DFT results

Co5Si3 in P6_3/mcm, hexagonal, substitutional Al impurity at the Co site (AlCo) (8-fold site), 1 out of 20 | HSE (remark: doubtful) | substitution energy: 1.42 eV
Ta3B2 in P4/mbm, tetragonal, substitutional Ca impurity at the Ta site (CaTa) (12-fold site), 1 out of 18 | PET-MAD-S 1.6 (machine-learned potential) | substitution energy: 3.64 eV
Bi3Se4 in R-3m, Ca substituting for Bi (site 2 of 2), 1 in 12 | HSE06+D3(BJ) | substitution energy: -3.95 eV
IrSn in P-3m1, trigonal, substitutional Mo impurity at the Sn site (MoSn), 1 out of 18 | GGA-PBEsol | substitution energy: 1.33 eV